Simulation summary

Task: estimate the PET-OMat-S (machine-learned potential) result for trigonal Cd5MgSe3Te3 [#156].
Answer: c44 11.73 GPa, VRH Poisson's ratio 0.343, longitudinal sound speed in the polycrystalline material 3.332 km/s, speed of sound (shear waves, polycrystal) 1.629 km/s and Debye characteristic temperature from elastic data 170.6 K

Q: What does PET-OMat-S (machine-learned potential) give for tetragonal ordered Ta0.5Nb0.5Pt3 [#123]?
A: The incompressibility is 258 GPa.

Q: What does PET-OMat-S (machine-learned potential) give for rhombohedral Ni8Nb2TaTi [#160]?
A: The average volume per atom is 13 Å³/atom.

Task: estimate the Tersoff (force field) result for rhombohedral ordered Ge0.7Si0.3 [#160] (under uniaxial strain of -3% in the [11-20] direction, other dimensions fixed).
Answer: strain energy per atom 10.36 meV per atom and applied uniaxial stress (σ > 0 for tension) -5.134 GPa